DFT results

bare Ru(0001), reaction [C3H7O]* + Hf(NMe2)4 → NMe2* + [C3H7O]Hf(NMe2)3 (Hf(NMe2)4 = tetrakis(dimethylamido)hafnium) at a full inhibitor layer of isopropanol (bound by iPrOH → C3H7O* + ½ H2; 3.8 per nm²), less one molecule per cell,, 1.57 nm² cell / rev-vdW-DF2//r²SCAN+rVV10 (remark: not checked against measurements) / reaction energy (from the separated reactants to the adsorbed products) -0.31 eV / reaction energy (from the separated reactants to the separated products) 0.02 eV
polar Pca2₁ Hf₀.₅Zr₀.₅O₂ with cation-site fractions of 12.5% Y and 12.5% Nb, zero external stress, random alloy modelled by one Hf₁₂Zr₁₂Y₄Nb₄O₆₄ SQS / hybrid DFT (HSE06) (remark: not checked against measurements) / lattice constant a 5.279 Å / lattice constant b 5.062 Å / lattice constant c 5.094 Å
initially bare amorphous InGaZnO4, after replacing 3.4 O per nm² by 2 F each, 1.16 nm² cell / r²SCAN+rVV10 (remark: a rebuilt layer, which a real surface needn't reach; from a provisional projection; one patch of a glass that a learned potential made) / mean ICOHP of the intact back bonds to O before the modification (surface Zn bonded to 1 F of the added atoms) -1.82 eV / mean ICOHP of the intact back bonds to O after the modification (surface Zn bonded to 1 F of the added atoms) -1.66 eV
decomposition of SiHN(CH₃)₂* to N(CH₃)₂* + SiH* on the Si-terminated (10-11) facet of hexagonal-phase MoSi₂ / r²SCAN+rVV10//rev-vdW-DF2 (remark: the same calculation in rev-vdW-DF2 missed its lab check) / activation barrier from the adsorbed reactant 0.58 eV